{"compound": "amorphous In-Zn mixed oxide with a molar In-to-Zn ratio of 1:3", "system": "metal with a share of the trapped electrons at interstitial H (charge -1; with two electrons trapped on metals)", "method": "r2SCAN ΔSCF", "remark": "not checked against measurements; a learned potential made the glass; without the cell's charged background, about 0.2 eV higher per unit of positive charge; most sites may ionize in a larger cell; some sites include a lasting rearrangement of the glass; most sites are probably less stable than at charge +1", "In 3d core-level shift (CLS) averaged over 14 In sites and referenced to the mean In binding energy in the defect-free film [eV]": -0.46, "In 3d CLS (min. of 14 In sites, site BE minus average In BE in the defect-free film) [eV]": -0.81, "In 3d core-level binding energy shift relative to the In average in the defect-free film (maximum over 14 sites where the atom is In) [eV]": -0.18, "average In 3d binding energy shift of the 4 In atoms coordinated by 3 O, with respect to the In average in the defect-free film [eV]": -0.57, "average In 3d binding energy shift of the 8 In atoms coordinated by 4 O, with respect to the In average in the defect-free film [eV]": -0.44, "Zn 2p core-level shift (CLS) averaged over 9 Zn sites and referenced to the mean Zn binding energy in the defect-free film [eV]": -0.30}
{"compound": "amorphous In-Ga-Zn oxide (In:Ga:Zn = 10:1:1)", "system": "In atom (bonded to 5 O; 2.95 Å from the defect) at an O vacancy (charge 0; the missing O was bonded to 3 In; nearest metals In at 2.0 Å, In at 2.1 Å, In at 2.3 Å, In at 2.9 Å and Zn at 3.2 Å)", "method": "LAK on r2SCAN geometries", "remark": "such values missed their lab check, which had only other elements; a learned potential made the glass; it may ionize in a larger cell", "C_Q (e²qQ/h) of ¹¹⁵In [MHz]": -164}
{"compound": "AlMe2Cl adsorbed on hydroxylated monoclinic HfO2(-111), with 2.3 terminal OH, 2.3 bridging OH and 2.3 H2O per nm²", "system": "intact molecule, surface coverage 0.76 nm^-2", "method": "ωB97M-V//r2SCAN+rVV10", "remark": "not checked against measurements; a bond of the surface opens", "binding energy relative to ½ (Me2AlCl)2 in the gas phase (negative = more stable than the free molecule) [eV]": -1.58}
{"compound": "InAl7N8", "space_group": "Cm", "system": "Cl on N's site, an ordered alloy, on the 2a site with 4 Al neighbours at a mean 1.94 Å", "method": "HSE", "remark": "this charge state isn't settled", "shortest Cl–Al separation, defect charge +2 [angstrom]": 2.34, "Cl off-site displacement, q = +2 [angstrom]": 0.07, "shortest Cl–Al separation, defect charge 0 [angstrom]": 2.31, "Cl off-site displacement, q = 0 [angstrom]": 0.07}